DFT results

crystal  space group  system  functional  remark  result
Ir2P  Fm-3m  Se substituting for P, 1 in 8  rVV10  doubtful: it includes the strain energy of another functional's geometry  substitution energy E_sub 2.83 eV
copper (Cu)  Fm-3m, cubic  (111) facet, film 12.6 angstroms in thickness  PBE  -  mean nearest-neighbour (NN) spacing 2.557 Å; film thickness (nucleus to nucleus) 10.43 Å; smallest interatomic separation 2.555 Å